transition-state theory on HSE06-D3(BJ)//r2SCAN+rVV10 with a CCSD(T) cluster correction gives the etch step (*O)2SiF2 + HF(g) + NH3(g) → (*O)SiF3 + *OH + NH3(g) (HF breaking the Si-O back bond, with NH3 as the proton's relay; once the site has reacted with 1 HF) on α-quartz SiO2(10-10) with 7.6 vicinal silanols per nm² (1.31 nm² cell) (remark: r2SCAN+rVV10 missed its lab check on barriers; a lower path may exist; a proton is already shared or passed in the adsorbed state; the products lie above the transition state) a log₁₀ of the surface reaction rate constant k (s⁻¹) from the adsorbed state at 25 °C of -4.5, a log₁₀ of the surface reaction rate constant k (s⁻¹) from the adsorbed state at 250 °C of 3.1 and a log₁₀ of the surface reaction rate constant k (s⁻¹) from the adsorbed state at 600 °C of 7.2. transition-state theory on rev-vdW-DF2//r2SCAN+rVV10 predicts that the reaction N-H* + Sb(OEt)3 → N-Sb(OEt)2* + EtOH (first ligand exchange) on β-Si₃N₄(0001) bearing 6.0 NH₂ groups and 6.0 NH groups per nm² (1.50 nm² surface cell) (remark: r2SCAN+rVV10 missed its lab check on barriers) has a log10 k (s⁻¹) for barrier crossing from the adsorbed state, 100 °C of 2.6, a log10 k (s⁻¹) for barrier crossing from the adsorbed state, 200 °C of 4.7, a log10 k (s⁻¹) for barrier crossing from the adsorbed state, 300 °C of 6.1 and a log10 k (s⁻¹) for barrier crossing from the adsorbed state, 400 °C of 7.0. transition-state theory on rev-vdW-DF2//r2SCAN+rVV10 gives the reaction OH* + H2O2 → OOH* + H2O (surface group's replacement) on monoclinic HfO₂(1̄11) hydroxylated to 2.3 terminal OH/nm² and 2.3 bridging OH/nm² (1.31 nm² supercell) (remark: not checked against measurements; the barrier may be largely the molecule's release from another site; the products lie above the transition state; the reference surface relaxed to a lower form; the surface rearranged as it relaxed) a log10 k for the surface reaction of the adsorbed reactant (k in s⁻¹, 100 °C) of 8.9, a log10 k for the surface reaction of the adsorbed reactant (k in s⁻¹, 200 °C) of 9.8, a log10 k for the surface reaction of the adsorbed reactant (k in s⁻¹, 300 °C) of 10.3 and a log10 k for the surface reaction of the adsorbed reactant (k in s⁻¹, 400 °C) of 10.7.